With RPBE ΔSCF on r2SCAN+rVV10 geometries, we obtain for a W atom (in Cl4W; bonded to 4 Cl, and to N and Ti of the surface) of reacted WCl6 (split into Cl4W (on N and Ti) and 2 × Cl (on Ti)) on clean TiN(100) slab (coverage 0.86 per nm²) (remark: its lab check passed, but had no case like this; its calibration, in a metal, may not carry over; other products may be lower; less sure for a transition metal in a compound) a core-level W 4f7/2 binding energy (from the Fermi level, calibrated to one measured line) of 31.88 eV. Calculations on a W atom (bonded to 6 Cl, and to Rh of the surface) of intact adsorbed WCl6 on bare Rh(111) (coverage 1.01 per nm²) with r2SCAN ΔSCF on r2SCAN+rVV10 geometries (remark: its lab check passed, but had no case like this; its calibration, in a metal, may not carry over; at best metastable, as a reacted form is lower; less sure for a transition metal in a compound) yield a core-level W 4f7/2 binding energy (from the Fermi level, calibrated to one measured line) of 32.47 eV. Calculations on a surface W atom (bonded to H and 10 W, and to C and Ga of the adsorbate; 0.1 Å above the adsorbate-free surface's top heavy atom; one of 3 alike) beside intact adsorbed GaEt3 on bare W(110) surface (coverage 0.88 per nm²) with r2SCAN ΔSCF on r2SCAN+rVV10 geometries (remark: its lab check passed, but had no case like this; at best metastable, as a reacted form is lower) yield a core-level W 4f7/2 binding energy (from the Fermi level, calibrated to one measured line) of 31.31 eV, a core-level W 4f7/2 binding-energy shift (relative to the substrate's own line) of -0.08 eV, an initial-state part of the W 4f7/2 shift (relative to the substrate's own line) of 0.05 eV and a final-state (screening) part of the W 4f7/2 shift (relative to the substrate's own line) of -0.13 eV. Calculations on a W atom (in C5O5W; bonded to 5 C, and to 4 Cu of the surface) of reacted W(CO)6 (split into C5O5W (on Cu) and CO (on Cu)) on bare Cu(100) surface (coverage 0.99 per nm²) with r2SCAN ΔSCF on r2SCAN+rVV10 geometries (remark: its lab check passed, but had no case like this; its calibration, in a metal, may not carry over; other products may be lower; less sure for a transition metal in a compound) yield a core-level W 4f7/2 binding energy (from the Fermi level, calibrated to one measured line) of 31.34 eV. Calculations on a W atom (bonded to O and 4 Cl, and to Si and Co of the surface) of intact adsorbed WOCl4 on clean CoSi₂(111) surface with Si–Co–Si trilayer termination (coverage 0.91 per nm²) with PBEsol ΔSCF on r2SCAN+rVV10 geometries (remark: its lab check passed, but had no case like this; partly dissociated, with a bond stretched by over 18%; its calibration, in a metal, may not carry over; at best metastable, as a reacted form is lower; less sure for a transition metal in a compound) yield a core-level W 4f7/2 binding energy (from the Fermi level, calibrated to one measured line) of 32.30 eV.